Simulation summary

ferroelectric orthorhombic hafnium oxide, vacancy–F complex (V_Hf–F_O)
functional: r²SCAN
remark: F_O–v_Hf can rearrange into a lower defect; v_Hf(-4) may not be converged; v_Hf can rearrange into a lower defect
Eb (F_O^{•} + V_Hf′′′′ → (F_O–V_Hf)′′′, energy released on pairing): 1.67 eV

monoclinic ZrO2 [P21/c], Ca on Zr's site next to Sc on Zr's site
functional: HSE
Eb (Ca_Zr′′ + Sc_Zr′ → (Ca_Zr–Sc_Zr)′′′, energy released on pairing): -0.29 eV

ordered Hf0.5Zr0.5O2 [Pc], Ga–Al complex (Ga_Hf–Al_Hf), alloy in an ordered configuration
functional: PBE0
Eb (Al_Hf′ + Ga_Hf′ → (Al_Hf–Ga_Hf)′′, energy released on pairing): 0.14 eV

diamond cubic Si [Fd-3m], C on Si's site next to Ge on Si's site
functional: HSE
Eb (C_Si^{×} + Ge_Si^{×} → (C_Si–Ge_Si)^{×}, energy released on pairing): -0.09 eV

β-gallium oxide [C2/m], Ge–Ca complex (Ge_Ga–Ca_Ga)
functional: r²SCAN
Eb (Ca_Ga^{×} + Ge_Ga^{•} → (Ca_Ga–Ge_Ga)^{•}, energy released on pairing): 0.21 eV
Eb (Ca_Ga′ + Ge_Ga^{•} → (Ca_Ga–Ge_Ga)^{×}, energy released on pairing): 0.49 eV

α-alumina [R-3c], Cu–Ca complex (Cu_i–Ca_Al)
functional: PBE0
remark: the host may rearrange around Ca_Al–Cu_i(-2); the host may rearrange around Cu_i(-1)
Eb (Ca_Al′ + Cu_i′ → (Ca_Al–Cu_i)′′, energy released on pairing): 0.36 eV

α-quartz silica [P3_221], H–P complex (H_i–P_Si)
functional: PBE0
Eb (P_Si^{•} + H_i′ → (P_Si–H_i)^{×}, energy released on pairing): 2.14 eV